Computed values

MACE-MPA-0 (machine-learned potential) run on monoclinic Sn3PbO8 (Pm), (001)-plane biaxial strain: -1% (remark: doubtful: it relaxed to a cell whose proportions differ from the given one's by over 8%) finished: strain energy per atom = 1.046 meV atom⁻¹, ⟨σ∥⟩ (tension positive) = -1.204 GPa
EAM (force field) run on D0a MoNi3, (010)-plane biaxial strain: -1.2% (remark: doubtful: it relaxed to a cell whose proportions differ from the given one's by over 8%) finished: strain energy per atom = 2.958 meV atom⁻¹, ⟨σ∥⟩ (tension positive) = -3.319 GPa
HSE06 run on Ru4CoAu4 (I4/mmm), -1.2% biaxial strain in the (100) plane (remark: doubtful) finished: strain energy per atom = 4.026 meV atom⁻¹, ⟨σ∥⟩ (tension positive) = -3.455 GPa
r2SCAN run on orthorhombic Mg6CuGa (Amm2), shear strain of +1.5% between the [100] and [010] directions finished: strain energy per atom = 0.321 meV atom⁻¹, shear stress τ = 0.406 GPa
SevenNet-0 (machine-learned potential) run on trigonal Mg2Y3Sn (P-3m1), biaxially strained by +2.4% in the (0001) plane, cell otherwise fixed finished: strain energy per atom = 9.980 meV atom⁻¹, ⟨σ∥⟩ (tension positive) = 2.324 GPa
MACE-MPA-0 (machine-learned potential) run on tetragonal PdCu2Al3 (P4/mmm), (001)-plane biaxial strain: -1.6% finished: strain energy per atom = 1.942 meV atom⁻¹, ⟨σ∥⟩ (tension positive) = -1.287 GPa
PET-OMat-S (machine-learned potential) run on tetragonal BaCu2P2 (I4/mmm), (100)-plane biaxial strain: +1.2% finished: strain energy per atom = 2.067 meV atom⁻¹, ⟨σ∥⟩ (tension positive) = 1.457 GPa
PET-OMat-S (machine-learned potential) run on orthorhombic Ta6NbWC4N4 (Fmm2), +2% axial strain in the [010] direction finished: strain energy per atom = 7.058 meV atom⁻¹, uniaxial stress (+ tensile, − compressive) = 9.985 GPa
rigid-ion Morse (force field) run on orthorhombic BaCoO2 (Cmme), biaxially strained by +1.5% in the (010) plane, cell otherwise fixed finished: strain energy per atom = 4.453 meV atom⁻¹, ⟨σ∥⟩ (tension positive) = 3.015 GPa
SevenNet-l3i5 (machine-learned potential) run on NiCo4Ge2 (R-3m), +0.75% biaxial strain in the (0001) plane finished: strain energy per atom = 1.470 meV atom⁻¹, ⟨σ∥⟩ (tension positive) = 2.518 GPa
r2SCAN+D3(BJ) run on monoclinic CuInBr4 (C2/m), (100)-plane biaxial strain: +1.2% finished: strain energy per atom = 1.606 meV atom⁻¹, ⟨σ∥⟩ (tension positive) = 0.845 GPa
MACE-MPA-0+D3(BJ) (machine-learned potential) run on β-GaSe (P63/mmc), +2% uniaxial strain along [11-20] finished: strain energy per atom = 2.371 meV atom⁻¹, uniaxial stress (+ tensile, − compressive) = 1.510 GPa
PET-OMAD-S (machine-learned potential) run on trigonal La2Al2Pb3Ge (P3m1), -0.8% axial strain in the [11-20] direction finished: strain energy per atom = 0.056 meV atom⁻¹, uniaxial stress (+ tensile, − compressive) = -0.164 GPa
LDA run on cubic MoCo4Pt (F-43m), (001)-plane biaxial strain: +1% finished: strain energy per atom = 3.621 meV atom⁻¹, ⟨σ∥⟩ (tension positive) = 4.883 GPa
MEAM (force field) run on TiNi4Al5 (P4/mmm), +2% biaxial strain in the (001) plane (remark: doubtful: it relaxed to a cell whose proportions differ from the given one's by over 8%) finished: strain energy per atom = 5.482 meV atom⁻¹, ⟨σ∥⟩ (tension positive) = 3.550 GPa
LDA run on SnSeTe, sheet, +2% biaxial strain in its plane finished: strain energy per atom = 3.790 meV atom⁻¹, avg. in-plane σ2D (tension > 0) = 1.827 N/m
PET-OMat-S+D3(BJ) (machine-learned potential) run on W2TiS5Te (Cm), -1% biaxial strain in the (001) plane finished: strain energy per atom = 1.399 meV atom⁻¹, ⟨σ∥⟩ (tension positive) = -1.209 GPa
rVV10 run on triclinic C4H20Cl6Ir2O6 (P-1), +3% axial strain in the [100] direction finished: strain energy per atom = 0.659 meV atom⁻¹, uniaxial stress (+ tensile, − compressive) = 0.620 GPa
Tersoff (force field) run on hexagonal-diamond Ge (P6_3/mmc), shear strain of +1.5% between the [0001] and [1-100] directions finished: strain energy per atom = 0.852 meV atom⁻¹, shear stress τ = 0.803 GPa
SCAN run on hexagonal PbTe (P6_3/mmc), +2% axial strain in the [0001] direction finished: strain energy per atom = 2.076 meV atom⁻¹, uniaxial stress (+ tensile, − compressive) = 1.023 GPa
r2SCAN+D3(BJ) run on Hg3GeO4 (P1), -0.75% biaxial strain in the (100) plane finished: strain energy per atom = 0.777 meV atom⁻¹, ⟨σ∥⟩ (tension positive) = -0.736 GPa
r2SCAN run on KTaO3 (Pm-3m), -2% biaxial strain in the (110) plane finished: strain energy per atom = 14.64 meV atom⁻¹, ⟨σ∥⟩ (tension positive) = -9.202 GPa
PET-OMat-S (machine-learned potential) run on rhombohedral Al7P4Sb3 (R3), (11-20)-plane biaxial strain: -3% finished: strain energy per atom = 18.84 meV atom⁻¹, ⟨σ∥⟩ (tension positive) = -4.202 GPa
PBEsol run on orthorhombic FeCoB2 (Amm2), (100)-plane biaxial strain: +2% (remark: doubtful) finished: strain energy per atom = 6.764 meV atom⁻¹
PET-MAD-S 1.6+D3(BJ) (machine-learned potential) run on orthorhombic AgC6F5 (Cmcm), shear strain of +3.38% between the [001] and [100] directions finished: strain energy per atom = 0.136 meV atom⁻¹, shear stress τ = 0.105 GPa
PET-MAD-S 1.6 (machine-learned potential) run on fluorite-type AuIn2, (110)-plane biaxial strain: +1.5% finished: strain energy per atom = 2.107 meV atom⁻¹, ⟨σ∥⟩ (tension positive) = 0.953 GPa
r2SCAN run on orthorhombic SnGe11 (C222), (010)-plane biaxial strain: -1% finished: strain energy per atom = 2.188 meV atom⁻¹, ⟨σ∥⟩ (tension positive) = -1.466 GPa
PBEsol run on tetragonal BaMn2Ge2 (I4/mmm), (001)-plane biaxial strain: -2% finished: strain energy per atom = 4.783 meV atom⁻¹, ⟨σ∥⟩ (tension positive) = -1.898 GPa
PBEsol run on rhombohedral InF3 (R-3c), biaxially strained by +1.5% in the (0001) plane, cell otherwise fixed finished: strain energy per atom = -0.477 meV atom⁻¹, ⟨σ∥⟩ (tension positive) = 0.411 GPa
MACE-MPA-0 (machine-learned potential) run on hexagonal Fe5Si (P-62m), (0001)-plane biaxial strain: -0.5% finished: strain energy per atom = 0.540 meV atom⁻¹, ⟨σ∥⟩ (tension positive) = -1.530 GPa
SevenNet-0 (machine-learned potential) run on hexagonal Zr3Pd2NiAl3 (P-62m), -0.5% axial strain in the [11-20] direction (remark: doubtful: it relaxed to a cell whose proportions differ from the given one's by over 8%) finished: strain energy per atom = 0.028 meV atom⁻¹, uniaxial stress (+ tensile, − compressive) = -0.112 GPa
MACE-MPA-0 (machine-learned potential) run on orthorhombic MoRuCo (Amm2), biaxially strained by +1% in the (001) plane, cell otherwise fixed finished: strain energy per atom = 5.127 meV atom⁻¹, ⟨σ∥⟩ (tension positive) = 5.945 GPa